Simulation summary

r2SCAN+rVV10 predicts that interstitial N at the coincidence interface of Pnma NiSi(010) with two sheets of graphene (one solute per 1.13 nm² of interface, 4:21 surface-cell match, rotation angle 12.6°, graphene under 2.4% and 1% in-plane strain) (remark: not checked against measurements; an idealized interface, with no sites tried inside the graphene) has a free surface segregation energy, bulk NiSi interstitial site → NiSi fracture surface (negative when surface-bound) of -2.99 eV. r²SCAN predicts that interstitial C at the coincidence interface of Pnma NiSi(010) with Ta-terminated WC-type TaN(0001) (1 solute per 1.42 nm², 5:19 surface unit cell match, twist angle 7.4°, TaN strain 3.5% and -3%) (remark: not checked against measurements; an idealized interface, with no sites tried inside the TaN; the host has moments that may be an artifact; the conductor would break within itself first) has a free surface segregation energy, bulk NiSi interstitial site → NiSi fracture surface (negative when surface-bound) of -2.36 eV.